At the the RPA on formation and cohesion (on r2SCAN's orbitals) level, Ni$_{6}$Si$_{2}$B (P-62m, hexagonal) shows an E$_{coh}$ (RPA) of 4.82 eV/atom and a random-phase-approximation (RPA) formation energy of -0.37 eV/atom. According to r2SCAN, Fe2Ir3 (R-3m) has a density of 16.92 g/cm³, a decomposition energy ΔE$_{d}$ (compound minus competing phases) of 88 meV per atom, a crystal binding energy relative to isolated atoms of 6.22 eV/atom and a density of states at the Fermi level of 0.88 per eV per atom. According to r2SCAN, ThCo$_{2}$Sn$_{2}$ (P4/nmm, tetragonal) has a magnetic moment per atom of 0.00 Bohr magnetons per atom. At the r2SCAN level, the (012) face of GaPSe$_{2}$S$_{2}$ (P222, orthorhombic) shows a surface formation energy of 0.21 J/m^2. According to HSE06, Ca$_{6}$N$_{3}$H$_{2}$Br (P-3m1, trigonal) has a calculated minimum direct energy gap of 3.11 eV. According to PBEsol+DMFT at 600 K, Ti<sub>2</sub>MnZnO<sub>6</sub> (#146) has a spectral weight on magnetic ions normalised to the total at the poorer edge of the DMFT energy gap, assigned 0 if there is no gap or a broad band sets it of 1 %. At the Boltzmann equation in PET-OMat, on a structure that the potential relaxed and DFT didn't level, Ti4Sn (P21/m) (temperature: 300) (remark: without scattering by electrons or spins; metallic, and in good metals electrons carry most of the heat; the lattice part leaves out scattering by electrons, so may be too high) shows an average κ$_{L}$ at 300 K (MLIP, BTE) of 4.18 W/m·K, a largest principal value of the lattice thermal conductivity tensor at 300 K (machine learning interatomic potential, phonon BTE) of 4.73 W/m·K, a phonon thermal conductivity κ$_{ph}$ in the direction where it is lowest, from the Boltzmann equation with an ML potential at 300 K of 3.71 W/m·K, a max/min LTC anisotropy at 300 K (MLIP-BTE) of 1.28, an average lattice thermal conductivity without isotope scattering at 300 K from the Boltzmann transport equation with a machine-learned interatomic potential of 4.25 W/m·K and a MLIP lattice thermal conductivity in the a direction at 300 K from the phonon BTE of 3.72 W/m·K. At the AFQMC on cohesion (with the RPA's size correction) level, Cu2HgBr4 (I-42m) shows an auxiliary-field QMC cohesive energy E$_{coh}$ of 2.42 eV/atom and a ratio of the correlation contribution to the total cohesive energy of 46.1 %. According to r2SCAN, Sc4HfN4 (R-3m) has a volume per atom of 12.9 A^3/atom. At the PBEsol+DMFT at 600 K with J = 0 eV and a fixed double counting level, Ti$_{4}$TaRe (C2/m, monoclinic) (j: 0.0, double counting: fixed, bands: pbesol, kelvin: 600) shows a spectral weight on magnetic ions normalised to the total at the poorer edge of the DMFT energy gap, assigned 0 if there is no gap or a broad band sets it of 0.00 %. According to r2SCAN, ZrAl4C4 (P-3m1) has a volume per atom of 11.8 A^3/atom. According to HSE06, Cs$_{3}$SbH$_{2}$ (P-1, triclinic) has a calculated minimum direct energy gap of 2.13 eV. At the r2SCAN level, Fe6Ga2B (P-3m1) shows a density of 7.68 g/cm³, a decomposition energy ΔE$_{d}$ (compound minus competing phases) of 118 meV per atom, a crystal binding energy relative to isolated atoms of 4.47 eV/atom and a density of states at the Fermi level of 0.49 per eV per atom. At the r2SCAN level, the (010) face of KCu$_{2}$S$_{3}$ (Cmcm, orthorhombic) shows an E$_{vac}$ − E$_{F}$ of 3.02 eV. At the r2SCAN+rVV10 level, MgBe2H6 (C2/c) shows a shear modulus of elasticity of 26 GPa and an elastic modulus of 63 GPa. At the r2SCAN+rVV10 level, a (10-10)-oriented surface of MgCsBr3 (P6_3/mmc) shows an IP of 6.03 eV.